Computed values

With ωB97M-V//r2SCAN+rVV10, we obtain for the reaction O-InMe2* + H2O → O-InMe(OH)* + CH4 (co-reactant's ligand exchange; following O-H* + InMe3 → O-InMe2* + CH4; the grafted In is bonded to one O and one OH of the surface) on OH-terminated α-cristobalite SiO2(101), 4.9 single SiOH/nm² (1.63 nm² cell) (remark: not checked against measurements) an adsorption energy of the reactant before it reacts (negative values mean binding) of -0.73 eV, a reaction energy from separated reactants to separated products of -0.87 eV, a ΔE_rxn from the separated reactants to the adsorbed products, prior to desorption of -1.05 eV and an energy of desorption of the gaseous product of 0.18 eV.

Calculations on the reaction BH3(g) → BH2* + H* (dissociative adsorption) at the two atoms of one dimer (bare Si and bare Si) on clean silicon (001) 2×1 surface with one antimony atom just beneath the site (2.36 nm² cell) with r2SCAN+rVV10 (remark: not checked against measurements) yield an adsorption energy of the reactant before it reacts (negative values mean binding) of -2.04 eV and a reaction energy relative to the separated reactants of -1.97 eV.

With r2SCAN+rVV10, we obtain for the ligand transfer O* + NbCl5 → O-NbCl4* + Cl*, which hands Cl to a top Hf atom (originally bonded to 5 O) on clean amorphous HfO2 surface (1.19 nm² cell) (remark: not checked against measurements; one patch of a glass that a learned potential made) a ΔE_ads before reaction (negative if bound) of -3.34 eV and a reaction energy from the separated reactants to the product of -3.33 eV.

With r2SCAN+rVV10, we obtain for the reaction Hf(NMe2)4 → Hf(NMe2)3* + NMe2* (dissociative adsorption) on bare Ge(100), with buckled dimers (p(2×2)) (1.28 nm² cell) (remark: not checked against measurements) an adsorption energy of the reactant before it reacts (negative values mean binding) of -2.95 eV and a reaction energy relative to the separated reactants of -2.65 eV.

Calculations on the etch step (*Si)3Si• + NF3(g) → (*Si)3SiF + NF2(g) (the dangling bond taking F from NF3) on Si(111) surface with each topmost Si atom bonded to one H atom (1.15 nm² cell) with r2SCAN+rVV10 (remark: not checked against measurements) yield a ΔE_ads prior to reaction (< 0 when bound) of -0.17 eV, a reaction energy from separated reactants to separated products of -3.25 eV, a ΔE (separated reactants → adsorbed products) of -3.38 eV and a desorption energy E_des of the volatile product of 0.14 eV.

Calculations on the reaction O-Sn(iPr)(NMe2)2* + H2O → O-Sn(iPr)(NMe2)(OH)* + HNMe2 (co-reactant's ligand exchange; following O-H* + Sn(iPr)(NMe2)3 → O-Sn(iPr)(NMe2)2* + HNMe2; the grafted Sn is bonded to two O of the surface) on a-InGaZnO4 with 6.9 OH/nm² (1.16 nm² cell) with rev-vdW-DF2//r2SCAN+rVV10 (remark: not checked against measurements; one patch of a glass that a learned potential made) yield an adsorption energy of the reactant before it reacts (negative values mean binding) of -0.80 eV, a reaction energy from separated reactants to separated products of -0.27 eV, a best-site reaction energy including product desorption, from separated reactants to separated products (best of the sites found) of -0.40 eV, a ΔE_rxn from the separated reactants to the adsorbed products, prior to desorption of -0.61 eV and an energy of desorption of the gaseous product of 0.34 eV.

Calculations on the reaction Si3H8(g) → SiH(SiH3)2* + H* (dissociative adsorption; SiH(SiH3)2 goes to the Ge atom and H to the Si atom) at the two atoms of one dimer (bare Si and bare Ge) on Si(001)-(2×1):H surface, apart from the reacting sites (2.36 nm² cell) with r2SCAN+rVV10 (remark: not checked against measurements) yield an adsorption energy of the reactant before it reacts (negative values mean binding) of -0.62 eV and a reaction energy relative to the separated reactants of -2.41 eV.

Calculations on the reaction Ge2H6(g) + H* → GeH3* + GeH4(g) (exchange with a surface group; the molecule's Ge atom gives one of its own H atoms to the leaving group, and takes the surface's) at a surface Si atom on H-covered Si(001)-(2×1) whose reaction site has one C atom directly underneath (2.36 nm² cell) with RPBE//r2SCAN+rVV10 (remark: not checked against measurements) yield an adsorption energy of the reactant before it reacts (negative values mean binding) of 0.37 eV, a reaction energy from separated reactants to separated products of 0.17 eV, a ΔE_rxn from the separated reactants to the adsorbed products, prior to desorption of 0.30 eV and an energy of desorption of the gaseous product of -0.13 eV.

Calculations on the reaction Si2H6(g) → SiH3* + SiH3* (dissociative adsorption; SiH3 goes to the Si atom and SiH3 to the Ge atom) at the two atoms of one dimer (bare Si and bare Ge) on H-precovered Si0.75Ge0.25(001)-(2×1), reaction site excepted, under −1.0% epitaxial strain to match Si (2.36 nm² cell) with r2SCAN+rVV10 (remark: not checked against measurements; one random arrangement of the alloy) yield an adsorption energy of the reactant before it reacts (negative values mean binding) of -0.49 eV and a reaction energy relative to the separated reactants of -2.39 eV.

With rev-vdW-DF2//r2SCAN+rVV10, we obtain for the etch step NF3(g) → F (on 1 In) + NF2 (on 1 P) (NF3 breaking its N-F bond) on clean (110) surface of InP (1.47 nm² cell) (remark: not checked against measurements) a ΔE_ads before reaction (negative if bound) of -0.17 eV and a reaction energy from the separated reactants to the product of -2.05 eV.

Calculations on the ligand transfer O* + SF4 → O-SF3* + F*, which hands F to a top Zr atom (originally bonded to 6 O) on bare monoclinic ZrO2(-111) (1.33 nm² cell) with RPBE//r2SCAN+rVV10 (remark: not checked against measurements) yield a ΔE_ads before reaction (negative if bound) of 0.12 eV, a reaction energy from the separated reactants to the product of -0.80 eV and a reaction energy relative to the separated reactants, at the most favorable site found of -0.82 eV.

With RPBE//r2SCAN+rVV10, we obtain for the ligand transfer F* + SiCl4 → Cl* + SiFCl3, which hands Cl to the added Al atom (originally bonded to 5 F) on α-AlF3(01-12) with a single AlF3 ad-unit (1.92 nm² cell) (remark: not checked against measurements) a ΔE_ads before reaction (negative if bound) of 0.46 eV, a ΔE_rxn (separated reactants → adsorbed products, before desorption) of 0.35 eV and a ΔE (separated reactants → separated products, most stable surface structure found) of -0.16 eV.

With RPBE//r2SCAN+rVV10, we obtain for the reaction O-GaMe2* + N2O → O-GaMe(OMe)* + N2 (oxidant's insertion; following O-H* + GaMe3 → O-GaMe2* + CH4; the grafted Ga is bonded to one O and one OH of the surface) on hydroxylated (010) surface of β-Ga2O3 with terminal and bridging OH densities of 5.8 and 5.8 nm⁻², respectively (1.37 nm² cell) (remark: not checked against measurements) an adsorption energy of the reactant before it reacts (negative values mean binding) of 0.31 eV, a reaction energy from separated reactants to separated products of -2.57 eV, a best-site reaction energy including product desorption, from separated reactants to separated products (best of the sites found) of -2.77 eV, a ΔE_rxn from the separated reactants to the adsorbed products, prior to desorption of -2.24 eV and an energy of desorption of the gaseous product of -0.32 eV.

With r2SCAN+rVV10, we obtain for the reaction N-InMe2* + NH3 → N-InMe(NH2)* + CH4 (co-reactant's ligand exchange; following N-H* + InMe3 → N-InMe2* + CH4; the grafted In is bonded to one N and two NH2 of the surface) on β-Si3N4(0001) substrate with reactive-site densities of 6.0 NH2/nm² and 6.0 NH/nm² (1.50 nm² cell) (remark: not checked against measurements) an adsorption energy of the reactant before it reacts (negative values mean binding) of -0.40 eV, a reaction energy from separated reactants to separated products of -0.57 eV, a best-site reaction energy including product desorption, from separated reactants to separated products (best of the sites found) of -0.70 eV, a ΔE_rxn from the separated reactants to the adsorbed products, prior to desorption of -0.74 eV and an energy of desorption of the gaseous product of 0.17 eV.

With RPBE//r2SCAN+rVV10, we obtain for the reaction SiH4(g) → SiH3* + H* (dissociative adsorption; SiH3 goes to the Al adatom and H to the N rest atom) at an adatom and the nearest rest atom (bare Al and bare N) on clean AlN(000-1)-(2×2) with Al adatoms (1.00 nm² cell) (remark: not checked against measurements) an adsorption energy of the reactant before it reacts (negative values mean binding) of -0.17 eV, a reaction energy relative to the separated reactants of -2.32 eV and a reaction energy relative to the separated reactants, product at the best site found of -2.27 eV.

With r2SCAN+rVV10, we obtain for the ligand transfer Cl* + Zn(C2H5)2 → C2H5* + ZnCl(C2H5), which hands C2H5 to a top Cu atom (originally bonded to 4 Cl) on (001) facet of CuCl2 (1.67 nm² cell) (remark: not checked against measurements; a lower magnetic state may exist; its electronic state is in doubt) a ΔE_ads before reaction (negative if bound) of -0.86 eV.